At the rev-vdW-DF2 level, the reaction Ru(C2H4)Cp(CO)2* → RuCp(CO)2* + C2H4* on Ru(0001) (remark: the barrier may be far too high, as the path may not begin at the reactant's lowest pose) shows a Ru-C distance in the transition state (breaking bond) of 2.54 Å, a magnitude of the transition state's imaginary frequency (rigid slab) of 123 cm-1, a net Bader charge on the adsorbate in the transition state of -1.07 e and a zero-point correction to the forward barrier of 0.00 eV. At the rev-vdW-DF2 level, the reaction Ru(acac)(CO)* → Ru(CO)* + acac* on Al-terminated RuAl(100) (acac: acetylacetonate) shows a Ru-C distance in the transition state (breaking bond) of 3.29 Å, a magnitude of the transition state's imaginary frequency (rigid slab) of 28 cm-1, a net Bader charge on the adsorbate in the transition state of -2.94 e and a zero-point correction to the forward barrier of -0.02 eV.